Computed values

amorphous InGaZnO<sub>4</sub> with a low mass density of 4.75 g cm⁻³, In atom (bonded to 4 O and 1 H; to 5 O without the defect; 1.91 Å from the defect) at an O vacancy holding one H (charge -1; as H on metal; the missing O was bonded to 2 In and 1 Ga; nearest metals Ga at 1.7 Å, In at 1.9 Å, Ga at 3.3 Å, Zn at 3.6 Å and In at 3.7 Å) by HSE06 on r2SCAN geometries (remark: such values missed their lab check, which had only other elements; a learned potential made the glass; it may ionize in a larger cell; metals trap two of the electrons, and in HSE06 such forms are almost never as stable as charge +1) -> indium-115 quadrupolar coupling C_Q -89 MHz